Calculated properties

MgVN2 in R-3m / GGA-PBEsol / DOS within ~0.2 eV of E_F 0.572 states/eV per atom / ⟨v_F⟩ 2.949 10⁵ m/s / spin polarization near the Fermi level 8.60 % / max. atomic spin moment m_s 0.128 μ_B
tetragonal As4Pd3Sr2Ti in P-4m2, tetragonal, barium atom occupying a strontium lattice site (Ba_{Sr}), x_Ba = 10% / HSE06 / DOS within ~0.4 eV of E_F 0.303 states/eV per atom
VNi2Al in P4/mmm, (110) surface, 3.7 Å film / PBEsol+SOC / magnetic moment per atom 0.19 μ_B/atom
tetragonal Al4CuTi in I4/mmm, tetragonal, germanium atom occupying an aluminum lattice site (Ge_{Al}), x_Ge = 25% / GGA-PBEsol / DOS within ~0.4 eV of E_F 0.519 states/eV per atom
orthorhombic CsCuLa2Se4 in Cmcm, orthorhombic, antimony atom occupying a selenium lattice site (Sb_{Se}) (next to 1 Cu), 1 out of 16 / HSE06 / calculated energy gap between occupied and unoccupied states 0.712 eV / net spin magnetic moment per cell 1 μ_B / max. atomic spin moment m_s 0.271 μ_B
epsilon-InSe in P-6m2, hexagonal, boron atom occupying a selenium lattice site (B_{Se}) (site 2 of 2), 1 out of 16 / r2SCAN+rVV10 / net spin magnetic moment per cell 1 μ_B / max. atomic spin moment m_s 0.301 μ_B
orthorhombic Al2Co5Pt in Amm2, orthorhombic / GGA-PBEsol / volume 11.7 Å³ per atom
hexagonal Sn4Ti5 in P63/mcm, hexagonal, neutral titanium vacancy (V_{Ti}) (7-fold site), titanium-rich, 36 atoms/cell / r2SCAN+SOC (remark: doubtful: it includes the strain energy of another functional's geometry) / formation energy 1.37 eV
monoclinic Mg4SSe2SnTe2 in Pm, monoclinic / SCAN (remark: doubtful) / electron effective mass 0.28 m_0
tetragonal GaLa5Te8 in I-4, tetragonal, neutral lanthanum vacancy (V_{La}) (site 1 of 2), relative to the pure elements, supercell of 28 atoms / MACE-MPA-0 (machine-learned potential) (remark: doubtful) / formation energy 4.27 eV
tetragonal Ge4SiSn in I-4m2, tetragonal / LAK / orientationally averaged effective hole mass (harmonic average) 0.088 m_0
Li2SO4 in Cmcm, neutral O vacancy (2-fold site), 42-atom cell / HSE06 (remark: doubtful: a label or description may not fit the structure that was computed) / average outward movement of the atoms coordinating the defect site -0.077 angstrom
Sc4SeS3 in P63/mmc, neutral S vacancy (site 2 of 2), 48-atom cell, from the pure elements / r2SCAN-L (remark: doubtful: it includes the strain energy of another functional's geometry) / formation energy 4.54 eV
Fe6Co3Pt4Ni3 in Cmmm, Al substituting for Fe (next to 2 Co, 4 Fe, 2 Ni and 4 Pt), 1 in 12 / HSE06 (remark: doubtful: it includes the strain energy of another functional's geometry) / energy of substitution -0.96 eV
W4Ir4MnCo7 in Cm, close pair / r²SCAN (remark: doubtful) / DOS within ~0.4 eV of E_F 0.601 states/eV per atom / spin polarization near the Fermi level 1.78 % / net spin magnetic moment per cell 13.75 μ_B / max. atomic spin moment m_s 3.181 μ_B
monoclinic Al7As5N2 in Cm, monoclinic, silicon atom occupying an aluminum lattice site (Si_{Al}) (site 4 of 4), 1 out of 14 / SCAN+rVV10 / energy of substitution 1.14 eV